First-principles data

- bcc Nb(100)/triclinic HfZrO4(001) [baddeleyite (001)] interface: r²SCAN+rVV10 (remark: this method failed a lab check: work of separation) interface separation energy 2.24 J/m²
- NaCl-type HoS(100)/cubic LaSe(100) interface: r²SCAN+rVV10 interface separation energy 0.71 J/m², minimum atom–atom distance between film and substrate 3.03 Å, contact potential Vc -0.02 eV
- Fm-3m LiH(100) on F-43m ZnS(110): r²SCAN+rVV10 interface separation energy 0.58 J/m², minimum atom–atom distance between film and substrate 1.72 Å, interface dipole (ID) -1.81 eV
- orthorhombic Cu3Sn(001)/trigonal SrZn2P2(10-11) interface: r²SCAN+rVV10 (remark: this method failed a lab check: work of separation) interface separation energy 0.72 J/m²
- Pnma Li3PO4(100) on Pmn21 Cu2HgSiS4(110): r²SCAN+rVV10 interface separation energy 0.31 J/m², minimum atom–atom distance between film and substrate 2.57 Å, interface dipole (ID) -0.35 eV
- fcc Pd(111)/cubic BaSe(100) interface: r²SCAN+rVV10 (remark: this method failed a lab check: work of separation) interface separation energy 1.45 J/m²
- cubic Nb3Pt(111)/hexagonal Tc(0001) interface: r²SCAN+rVV10 interface separation energy 4.64 J/m², minimum atom–atom distance between film and substrate 2.58 Å, contact potential Vc -0.75 eV
- rhombohedral MoS2(0001)/rhombohedral CsGeI3(11-20) interface: r²SCAN+rVV10 interface separation energy 0.14 J/m², minimum atom–atom distance between film and substrate 3.43 Å, interface dipole (ID) 0.14 eV
- Sn(100)/Hf-terminated SrHfO3(010) interface: r²SCAN+rVV10 (remark: this method failed a lab check: a work of adhesion's change between two substrates) work of interfacial separation per unit area 0.70 J/m², work of adhesion (capped at twice the metal surface energy) 0.70 J/m², wetting angle 80 °
- cubic HfW2(100)/tetragonal ZnGa2S4(100) interface: r²SCAN+rVV10 (remark: this method failed a lab check: work of separation) interface separation energy 3.34 J/m²
- orthorhombic GeS(100)/cubic RbCaF3(100) interface: r²SCAN+rVV10 interface separation energy 0.40 J/m², minimum atom–atom distance between film and substrate 2.82 Å, interface dipole (ID) 0.48 eV
- Fm-3m LaP(100) on Fm-3m HfO2(111): r²SCAN+rVV10 interface separation energy 0.84 J/m², minimum atom–atom distance between film and substrate 2.48 Å, interface dipole (ID) -0.45 eV
- cubic ZrB12(100)/marcasite-type CuSe2(010) interface: r²SCAN+rVV10 interface separation energy 1.54 J/m², minimum atom–atom distance between film and substrate 2.04 Å, contact potential Vc -1.31 eV
- hexagonal MoS2(0001)/hexagonal LaSeF(0001) interface: r²SCAN+rVV10 interface separation energy 0.22 J/m², minimum atom–atom distance between film and substrate 2.81 Å, interface dipole (ID) 0.21 eV
- Ag(111)/S-terminated Ti2SC(0001) interface: r²SCAN+rVV10 work of interfacial separation per unit area 1.52 J/m², work of adhesion (capped at twice the metal surface energy) 1.52 J/m², wetting angle 77 °, interlayer distance at the interface 2.41 Å
- fluorite-type PrH2(110)/2H-AgAlO2(10-10) interface: r²SCAN+rVV10 (remark: this method failed a lab check: work of separation) interface separation energy 1.36 J/m²
- Ta(110)/Nb2O5(100) interface: r²SCAN+rVV10 (remark: this method failed its lab check) work of interfacial separation per unit area 3.77 J/m², work of adhesion (capped at twice the metal surface energy) 3.77 J/m², wetting angle 71 °
- orthorhombic NbB(111)/hexagonal MoN(10-11) interface: r²SCAN+rVV10 interface separation energy 4.71 J/m², minimum atom–atom distance between film and substrate 1.99 Å, contact potential Vc 0.46 eV
- Fe(110) on TaC(001) (rock salt structure): r²SCAN+rVV10 work of interfacial separation per unit area 3.40 J/m², work of adhesion (capped at twice the metal surface energy) 3.40 J/m², wetting angle 79 °, interlayer distance at the interface 2.04 Å
- cubic PrB6(111)/CsCl-type NdZn(111) interface: r²SCAN+rVV10 interface separation energy 1.94 J/m², minimum atom–atom distance between film and substrate 2.16 Å, contact potential Vc 0.30 eV
- tetragonal CuGaSe2(110)/zinc-blende BeTe(110) interface: r²SCAN+rVV10 interface separation work (W_sep) 1.16 J/m², d_min across the interface 2.21 Å, interfacial dipole step Δ_dip 0.06 eV
- D03 Fe3Al(110)/tetragonal Si3Ge(112) [diamond structure (110)] interface: r²SCAN+rVV10 (remark: this method failed a lab check: work of separation) interface separation energy 3.30 J/m²
- tetragonal InGaSb2(100) [zincblende (110)]/cubic ZnSe(110) interface: r²SCAN+rVV10 interface separation energy 0.37 J/m², minimum atom–atom distance between film and substrate 2.58 Å, interface dipole (ID) -0.33 eV
- TiN(001)/Y2SiO5(001) interface: r²SCAN+rVV10 (remark: this method failed a lab check: a work of adhesion's change between two substrates) work of interfacial separation per unit area 1.03 J/m², work of adhesion (capped at twice the metal surface energy) 1.03 J/m², wetting angle 115 °